Calculated properties

Ba2CdF6 (Immm, #71) by r2SCAN shifted to the HSE06 gap → direct absorption onset at α = 1 μm⁻¹ 7.17 eV, calculated absorption onset energy minus bandgap 0.34 eV, direct absorption onset at α = 10 μm⁻¹ 7.65 eV, direct optical absorption coefficient α at λ = 589 nm 0.00 per μm, η_max of an ideal 0.5 μm thick solar cell (direct transitions only) 0.0 %
Rb2Sn(PO4)2 (P-3) by r2SCAN shifted to the HSE06 gap → direct absorption onset at α = 1 μm⁻¹ 6.50 eV, calculated absorption onset energy minus bandgap 0.65 eV, direct absorption onset at α = 10 μm⁻¹ 6.84 eV, direct optical absorption coefficient α at λ = 589 nm 0.00 per μm, η_max of an ideal 0.5 μm thick solar cell (direct transitions only) 0.0 %
(C8H6O4)(C4H4N2) (P-1, #2) by r2SCAN+rVV10 shifted to the HSE06 gap → direct absorption onset at α = 1 μm⁻¹ 4.20 eV, calculated absorption onset energy minus bandgap 0.38 eV, direct absorption onset at α = 10 μm⁻¹ 4.46 eV, direct optical absorption coefficient α at λ = 589 nm 0.00 per μm, η_max of an ideal 0.5 μm thick solar cell (direct transitions only) 0.0 %
BaCrSn2Cl8 (P-1) by r2SCAN+U+rVV10 shifted to the HSE06 gap → direct absorption onset at α = 1 μm⁻¹ 3.89 eV, calculated absorption onset energy minus bandgap 0.72 eV, direct absorption onset at α = 10 μm⁻¹ 5.25 eV, direct optical absorption coefficient α at λ = 589 nm 0.00 per μm, η_max of an ideal 0.5 μm thick solar cell (direct transitions only) 0.2 %
CsAg3Se2 (P-3m1) by r2SCAN+rVV10 shifted to the HSE06 gap → direct absorption onset at α = 1 μm⁻¹ 3.05 eV, calculated absorption onset energy minus bandgap 0.41 eV, direct absorption onset at α = 10 μm⁻¹ 3.35 eV, direct optical absorption coefficient α at λ = 589 nm 0.00 per μm, η_max of an ideal 0.5 μm thick solar cell (direct transitions only) 3.3 %
AcIF2 (P-3m1) by r2SCAN shifted to the HSE06 gap + SOC → direct absorption onset at α = 1 μm⁻¹ 5.20 eV, calculated absorption onset energy minus bandgap 0.15 eV, direct absorption onset at α = 10 μm⁻¹ 5.72 eV, direct optical absorption coefficient α at λ = 589 nm 0.00 per μm, η_max of an ideal 0.5 μm thick solar cell (direct transitions only) 0.0 %
BaNd2PdO5 (P4/mbm, #127) by r2SCAN shifted to the HSE06 gap (remark: 4f levels left out) → direct absorption onset at α = 1 μm⁻¹ 4.17 eV, calculated absorption onset energy minus bandgap 0.07 eV, direct absorption onset at α = 10 μm⁻¹ 4.34 eV, direct optical absorption coefficient α at λ = 589 nm 0.00 per μm, η_max of an ideal 0.5 μm thick solar cell (direct transitions only) 0.0 %
Ba2FeScO5 (Cmc21) by r2SCAN+U shifted to the HSE06 gap → direct absorption onset at α = 1 μm⁻¹ 4.33 eV, calculated absorption onset energy minus bandgap 0.07 eV, direct absorption onset at α = 10 μm⁻¹ 4.66 eV, direct optical absorption coefficient α at λ = 589 nm 0.00 per μm, η_max of an ideal 0.5 μm thick solar cell (direct transitions only) 0.0 %
CaTh(PO4)2 (P-1, #2) by r2SCAN shifted to the HSE06 gap → direct absorption onset at α = 1 μm⁻¹ 7.00 eV, calculated absorption onset energy minus bandgap 0.03 eV, direct absorption onset at α = 10 μm⁻¹ 7.30 eV, direct optical absorption coefficient α at λ = 589 nm 0.00 per μm, η_max of an ideal 0.5 μm thick solar cell (direct transitions only) 0.0 %
C13H13N3O2S (P-1) by r2SCAN+rVV10 shifted to the HSE06 gap → direct absorption onset at α = 1 μm⁻¹ 3.65 eV, calculated absorption onset energy minus bandgap 0.06 eV, direct absorption onset at α = 10 μm⁻¹ 3.78 eV, direct optical absorption coefficient α at λ = 589 nm 0.00 per μm, η_max of an ideal 0.5 μm thick solar cell (direct transitions only) 0.7 %
SrPbSn2Br8 (P2/m, #10) by r2SCAN shifted to the HSE06 gap + SOC → direct absorption onset at α = 1 μm⁻¹ 2.84 eV, calculated absorption onset energy minus bandgap 0.20 eV, direct absorption onset at α = 10 μm⁻¹ 3.08 eV, direct optical absorption coefficient α at λ = 589 nm 0.00 per μm, η_max of an ideal 0.5 μm thick solar cell (direct transitions only) 5.9 %
KFeF4 (Cmcm) by r2SCAN+U shifted to the HSE06 gap → direct absorption onset at α = 1 μm⁻¹ 5.14 eV, calculated absorption onset energy minus bandgap 0.21 eV, direct absorption onset at α = 10 μm⁻¹ 5.80 eV, direct optical absorption coefficient α at λ = 589 nm 0.00 per μm, η_max of an ideal 0.5 μm thick solar cell (direct transitions only) 0.0 %
K4P4O8N4H4·4H2O (P21/c, #14) by r2SCAN shifted to the HSE06 gap → direct absorption onset at α = 1 μm⁻¹ 7.68 eV, calculated absorption onset energy minus bandgap 1.68 eV, direct absorption onset at α = 10 μm⁻¹ 8.29 eV, direct optical absorption coefficient α at λ = 589 nm 0.00 per μm, η_max of an ideal 0.5 μm thick solar cell (direct transitions only) 0.0 %
La2O2Te (I4/mmm, #139) by r2SCAN shifted to the HSE06 gap + SOC → direct absorption onset at α = 1 μm⁻¹ 2.81 eV, calculated absorption onset energy minus bandgap 0.22 eV, direct absorption onset at α = 10 μm⁻¹ 3.18 eV, direct optical absorption coefficient α at λ = 589 nm 0.00 per μm, η_max of an ideal 0.5 μm thick solar cell (direct transitions only) 6.1 %
Bi6PuO12 (R-3) by r2SCAN shifted to the HSE06 gap + SOC → direct absorption onset at α = 1 μm⁻¹ 3.95 eV, calculated absorption onset energy minus bandgap 0.98 eV, direct absorption onset at α = 10 μm⁻¹ 4.37 eV, direct optical absorption coefficient α at λ = 589 nm 0.00 per μm, η_max of an ideal 0.5 μm thick solar cell (direct transitions only) 1.4 %
Rb3Tl3CdBr8 (R-3m) by r2SCAN+rVV10 shifted to the HSE06 gap → direct absorption onset at α = 1 μm⁻¹ 4.34 eV, calculated absorption onset energy minus bandgap 0.15 eV, direct absorption onset at α = 10 μm⁻¹ 5.04 eV, direct optical absorption coefficient α at λ = 589 nm 0.00 per μm, η_max of an ideal 0.5 μm thick solar cell (direct transitions only) 0.0 %